Calculated properties

MnPSe₄ [C2/m] was studied in r2SCAN+rVV10, where its Se rms displacement from equilibrium along a, ⟨u_a²⟩^(1/2), at 298 K equals 0.104 Å, its root mean square displacement (RMSD) of Se along the crystallographic b axis at 298 K equals 0.088 Å and its root-mean-square displacement of selenium along the c axis at 298 K equals 0.092 Å.

GaSiS₃ [P3̄1m] was studied in r2SCAN+rVV10, where its root-mean-square displacement of gallium along the c axis at 298 K equals 0.153 Å, its rms thermal displacement of Ga atoms normal to the c axis at 298 K equals 0.095 Å, its root-mean-square displacement of silicon along the c axis at 298 K equals 0.124 Å, its rms thermal displacement of Si atoms normal to the c axis at 298 K equals 0.081 Å, its root-mean-square displacement of sulfur along the c axis at 298 K equals 0.130 Å and its rms thermal displacement of S atoms normal to the c axis at 298 K equals 0.087 Å.

Within DFT-r2SCAN, Mg6CdZnO8 [P4/mmm] is found to have a root-mean-square displacement of oxygen along the c axis at 298 K of 0.071 Å and an rms thermal displacement of O atoms normal to the c axis at 298 K of 0.072 Å.

Within r2SCAN+rVV10, Mg2TeSe [R3m] is found to have a root-mean-square displacement of magnesium along the c axis at 298 K of 0.132 Å, an rms thermal displacement of Mg atoms normal to the c axis at 298 K of 0.135 Å, a root-mean-square displacement of tellurium along the c axis at 298 K of 0.124 Å, an rms thermal displacement of Te atoms normal to the c axis at 298 K of 0.129 Å, a root-mean-square displacement of selenium along the c axis at 298 K of 0.121 Å and an rms thermal displacement of Se atoms normal to the c axis at 298 K of 0.120 Å.

Within DFT-r2SCAN, CsNa₂Cl₃·2H₂O [C2/c] is found to have an O rms displacement from equilibrium along a, ⟨u_a²⟩^(1/2), at 298 K of 0.150 Å, a root mean square displacement (RMSD) of O along the crystallographic b axis at 298 K of 0.163 Å, a root-mean-square displacement of oxygen along the c axis at 298 K of 0.172 Å, a H rms displacement from equilibrium along a, ⟨u_a²⟩^(1/2), at 298 K of 0.202 Å, a root mean square displacement (RMSD) of H along the crystallographic b axis at 298 K of 0.203 Å and a root-mean-square displacement of hydrogen along the c axis at 298 K of 0.218 Å.

Cs₂MgH₄ [Pnma] was studied in DFT-r2SCAN, where its H rms displacement from equilibrium along a, ⟨u_a²⟩^(1/2), at 298 K equals 0.233 Å, its root mean square displacement (RMSD) of H along the crystallographic b axis at 298 K equals 0.256 Å and its root-mean-square displacement of hydrogen along the c axis at 298 K equals 0.260 Å.

Within DFT-r2SCAN, BaAu₂O₄ [I4₁/a] is found to have a root-mean-square displacement of barium along the c axis at 298 K of 0.088 Å, an rms thermal displacement of Ba atoms normal to the c axis at 298 K of 0.091 Å, a root-mean-square displacement of gold along the c axis at 298 K of 0.062 Å, an rms thermal displacement of Au atoms normal to the c axis at 298 K of 0.076 Å, a root-mean-square displacement of oxygen along the c axis at 298 K of 0.080 Å and an rms thermal displacement of O atoms normal to the c axis at 298 K of 0.098 Å.

Within DFT-r2SCAN, InVO₄ [Pnc2] is found to have an O rms displacement from equilibrium along a, ⟨u_a²⟩^(1/2), at 298 K of 0.080 Å, a root mean square displacement (RMSD) of O along the crystallographic b axis at 298 K of 0.088 Å and a root-mean-square displacement of oxygen along the c axis at 298 K of 0.090 Å.